Computed values

At the r2SCAN meta-GGA level, a Zn atom (bonded to 3 O; 1.88 Å from the defect) at an O vacancy (charge +2; the missing O was bonded to 4 Zn; nearest metals Zn at 1.5 Å, Zn at 1.9 Å, Zn at 2.8 Å, Zn at 2.9 Å and Zn at 3.0 Å) in indium zinc oxide (amorphous, 1 In per 3 Zn) (remark: such values missed their lab check; a learned potential made the glass; includes a lasting rearrangement of the glass) shows a zinc-67 quadrupolar coupling C_Q of 46.2 MHz and a quadrupolar asymmetry parameter ηQ of 0.45.

At the LAK on r2SCAN geometries level, a Zn atom (bonded to 4 O; 3.97 Å from the defect) at interstitial H (charge +1; as a hydroxyl; nearest metals Zn at 2.4 Å, In at 2.7 Å, In at 2.7 Å, Zn at 2.9 Å and Zn at 3.0 Å) in In-Ga-Zn oxide (amorphous, 2:1:3 metal atomic ratio) (remark: such values missed their lab check; a learned potential made the glass) shows a zinc-67 quadrupolar coupling C_Q of 15.4 MHz.